First-principles data

[HSE06 on r2SCAN geometries] non-crystalline InGaZnO4, Ga atom (bonded to 5 O; 3.80 Å from the defect) at interstitial H (charge -1; as H on metal; nearest metals Zn at 1.6 Å, Ga at 1.7 Å, Zn at 3.0 Å, Zn at 3.2 Å and Ga at 3.3 Å) (remark: such values missed their lab check; a learned potential made the glass; usually not the lowest form at this charge): ⁷¹Ga quadrupole coupling constant (C_Q) = 8.3 MHz
[GGA-PBEsol] gallium-doped wurtzite Al0.83Sc0.17N (33.3% of cation sites), stress-free, one quasi-random Al24Ga16Sc8N48 cell, single domain (remark: not checked against measurements): 33 component of the piezoelectric stress tensor e = 1.59 C/m2, 31 component of the piezoelectric stress tensor e = -0.61 C/m2, 15 component of the piezoelectric stress tensor e = -0.32 C/m2, substrate-clamped piezoelectric coefficient (e31,f) = -1.27 C/m2
[RPBE on r2SCAN+rVV10 geometries] one Ti atom on free-standing monolayer 1H-MoTe2 with one Mo vacancy (remark: not checked against measurements; the top is a crossing of two electronic states; a trap on the path costs more to leave; leaving the opening costs more): barrier to cross the sheet from its landing position = 0.12 eV
[vdW-DF2] (2,4-dimethylpentadienyl)(ethylcyclopentadienyl)ruthenium adsorbed on Co(0001), with a full layer of H in fcc hollows, coverage 1.19 per nm², intact (remark: not checked against measurements): adsorption energy E_ads (negative = exothermic) = -0.87 eV
[HSE06 on r2SCAN geometries] non-crystalline In2O3, O atom (bonded to 4 In; 3.63 Å from the defect) at an O vacancy (charge +2; the missing O was bonded to 4 In; nearest metals In at 2.1 Å, In at 2.2 Å, In at 2.3 Å, In at 2.7 Å and In at 3.5 Å) (remark: such values missed their lab check; a learned potential made the glass; the structure isn't a minimum in HSE06; includes a lasting rearrangement of the glass): C_Q(¹⁷O) = 3.12 MHz
[r²SCAN] monoclinic HfO2 (space group P21/c), Au on Hf's site, net spin 0 μB at charge -3 and 1 μB at charge -4 (remark: it has rearranged away from the named sites; one charge is never the lowest (negative U); the host also self-traps holes; such barriers missed their lab check, and real ones can be far lower): classical h⁺ capture barrier (CCD curve crossing, q_initial = -4) = 2.34 eV
[HSE06 ΔSCF on r2SCAN+rVV10 geometries] hydroxylated wurtzite ZnO(0001), with 5.6 bridging OH per nm², surface O atom (bonded to 2 H and Zn; donating an H bond to F, donating an H bond to O; 0.6 Å above the adsorbate-free surface's top heavy atom) beside reacted HF (split into F (on Zn) and H (on O)), coverage 0.92 per nm² (remark: its lab check passed, but had no case like this; the slab has an unscreened polarization field; the slab's own field lowers the top's lines by roughly 0.2 eV against the substrate's; other products may be lower): O 1s XPS peak position on a binding-energy scale zeroed at the adsorbate-free surface's vacuum level and calibrated with one measured line = 535.83 eV, O 1s binding energy shift relative to the substrate peak = 2.71 eV
[r²SCAN] amorphous InZnO_x (In/Zn = 1/2), In atom (bonded to 5 O; 3.56 Å from the defect) at interstitial H (charge -1; as a hydroxyl; nearest metals Zn at 2.3 Å, Zn at 2.6 Å, Zn at 2.6 Å, Zn at 2.6 Å and Zn at 2.7 Å) (remark: not checked against measurements; a learned potential made the glass; it may ionize in a larger cell; metals trap two of the electrons, and in HSE06 such forms are almost never as stable as charge +1; without the cell's charged background, about 0.2 eV higher per unit of positive charge; with the core hole its sign may differ): initial-state chemical shift of the In 1s binding energy from its mean in the defect-free film = -0.29 eV, In 1s BE shift (initial state only, same atom, defective minus pristine) = 0.01 eV